First-principles data

1. β-Si<sub>3</sub>N<sub>4</sub>(0001) with Cl and NH coverages of 6.0 and 6.0 nm⁻², etch step (*N)2(*NH)SiCl + HF(g) + NH3(g) → (*N)(*NH)SiClF + *NH + NH3(g) (HF breaking the Si-N back bond (to *N), with NH3 as the proton's relay), 1.50 nm² cell: r²SCAN+rVV10 Si–F distance of the newly created bond at the product geometry 1.59 Å, N–H distance of the newly created bond at the product geometry 1.02 Å